According to DFT-PBEsol, In2Se (diindium selenide) (space group C2/m) has a volume per atom of 26.5 Å3/atom.
According to TPSS, Mg2Cd3S3Se2 (space group R3m) has a calculated E_gap of 1.18 eV.
At the DFT-PBEsol level, MnPd5P (space group P4/mmm) (in the MnNi5P lattice) shows a DOS within ~0.2 eV of EF of 0.230 states/eV per atom, a DOS spin polarization near EF of 64.85 %, a highest spin moment of any atom of 3.485 μB, a spin-orbit-induced magnetic anisotropy energy (positive for an easy axis) of -0.026 meV atom⁻¹, a K_MCA (> 0 for an easy axis) of -0.371 MJ/m³ and an atomic orbital magnetic moment (most magnetic element) of 0.005 μB.
According to AM05, CoPt2Ge4 (space group C2/m) (remark: doubtful: it includes the strain energy of another functional's geometry) has an E_f of -0.38 eV/atom.
According to PET-MAD-S 1.6+D3(BJ) (machine-learned potential), LaYScAlO6 (space group R3) (-1% [11-20] uniaxial strain) has a strain energy of 0.910 meV atom⁻¹ and a uniaxial stress (tension positive) of -2.320 GPa.
At the DFT-r2SCAN level, NaCl-type yttrium monoselenide shows a DOS within ~0.2 eV of EF of 0.492 states/eV per atom and an average Fermi velocity of 8.566 10⁵ m/s.
At the SevenNet-0 (machine-learned potential) level, MnCo (space group P4/mmm) (remark: not the ground state) shows a volume per atom of 10.5 Å3/atom.
At the DFT-r2SCAN level, MoPt2Co (space group Cmcm) shows a DOS within ~0.2 eV of EF of 0.918 states/eV per atom, a DOS spin polarization near EF of -12.16 % and a highest spin moment of any atom of 1.724 μB.